[transition-state theory on ωB97M-V//r²SCAN+rVV10] α-cristobalite SiO2(101) slab with 4.9 Si-H terminations per nm² of surface, methoxo(methyl)bis(methylcyclopentadienyl)hafnium adsorbed, 1.63 nm² periodic slab model (remark: not checked against measurements): lg(k_des/s⁻¹), molecular desorption, T = 150 °C = 10.9, lg(k_des/s⁻¹), molecular desorption, T = 250 °C = 12.3
[transition-state theory on optB88-vdW//r²SCAN+rVV10] clean Cu(111), (cyclopentadienyl)trimethoxohafnium adsorbed on a full inhibitor layer of acetylacetone (enol) (bound by Hacac → C5H7O2* + ½ H2; 2.7 per nm²), 1.48 nm² periodic slab model (remark: not checked against measurements; the inhibitors move aside, over an unknown barrier; with estimated vibrations): lg(k_des/s⁻¹), molecular desorption, T = 150 °C = 9.9, lg(k_des/s⁻¹), molecular desorption, T = 250 °C = 11.5, lg(k_des/s⁻¹), molecular desorption, T = 350 °C = 12.6